Simulation summary

| Crystal | Theory | Distance to the nearest Ta atom (at the easiest hop's saddle) [Å] | Height above the clean surface's outermost atom (at the easiest hop's saddle) [Å] | Bader charge (at the easiest hop's saddle) [e] | Magnitude of its Hirshfeld spin moment (at the easiest hop's saddle) [μB] |
|---|---|---|---|---|---|
| adsorbed Cu monomer on compressively strained Ta(110) (1.5%, biaxial) | r2SCAN+rVV10 | 2.51 | 1.99 | -0.41 | 0.00 |